Computed values

| Formula | Space group | Case | Method | Result |
|---|---|---|---|---|
| Al3As3InSb | R3m, No. 160 | (11-20) face, thickness t = 6.3 Å | HSE06 hybrid DFT | mean distance to the nearest neighbour 2.492 Å; distance between the film's outermost nuclei 4.935 Å; shortest distance between two atoms 2.420 Å |
| Au3Sb2Sn | I4/mmm, No. 139 | (100) face, thickness t = 8.0 Å | r2SCAN meta-GGA | mean distance to the nearest neighbour 2.755 Å; distance between the film's outermost nuclei 6.078 Å; shortest distance between two atoms 2.726 Å |
| GeInNi | F-43m, No. 216 | (110) face, thickness t = 8.4 Å | r2SCAN meta-GGA | mean distance to the nearest neighbour 2.501 Å; distance between the film's outermost nuclei 6.806 Å; shortest distance between two atoms 2.409 Å |
| AlAu2Pd2 | I4/mmm, No. 139 | (110) face, thickness t = 8.2 Å | r2SCAN meta-GGA | mean distance to the nearest neighbour 2.652 Å; distance between the film's outermost nuclei 6.355 Å; shortest distance between two atoms 2.482 Å |
| RuAl8 | - | (100) film, about 13 Å thick ({110} on the underlying cubic axes), with Co for the outermost Al | DFT (PBEsol) | mean distance to the nearest neighbour 2.447 Å; height between the outermost atoms 10.24 Å; distance from a replaced site to the nearest atom of the rest of the film 2.246 Å |
| PoTi | P63/mmc, No. 194 | (10-10) face, thickness t = 12.9 Å | r2SCAN meta-GGA | mean distance to the nearest neighbour 2.888 Å; distance between the film's outermost nuclei 13.10 Å; shortest distance between two atoms 2.874 Å |
| ordered Ni2Ge0.5Si0.5 | Pmn21, No. 31 | (100) face, thickness t = 7.5 Å | DFT (PBEsol) | mean distance to the nearest neighbour 2.338 Å; distance between the film's outermost nuclei 6.193 Å; shortest distance between two atoms 2.274 Å |
| ordered PtSe1.4Te0.6 | Cm, No. 8 | two-dimensional structure, number of layers: 1 | r²SCAN+D3(BJ) | mean distance to the nearest neighbour 2.542 Å; height between the outermost atoms 3.066 Å; lattice constant a 3.771 Å; lattice constant b 32.62 Å |
| silver aluminum selenide | P42/m, No. 84 | (101) face, thickness t = 17.2 Å | HSE06 hybrid DFT | mean distance to the nearest neighbour 2.409 Å; distance between the film's outermost nuclei 16.48 Å; shortest distance between two atoms 2.276 Å |
| Cd2CuInSe4 | Cm, No. 8 | (010) face, thickness t = 4.2 Å | r2SCAN meta-GGA | mean distance to the nearest neighbour 2.456 Å; distance between the film's outermost nuclei 2.749 Å; shortest distance between two atoms 2.334 Å |
| InLa4Te3 | I4/mmm, No. 139 | (100) face, thickness t = 16.0 Å | r2SCAN meta-GGA | mean distance to the nearest neighbour 3.203 Å; distance between the film's outermost nuclei 13.38 Å; shortest distance between two atoms 3.095 Å |
| NiPt2 | I41/amd, No. 141 | (001) face, thickness t = 5.7 Å | r2SCAN meta-GGA | mean distance to the nearest neighbour 2.648 Å; distance between the film's outermost nuclei 3.902 Å; shortest distance between two atoms 2.623 Å |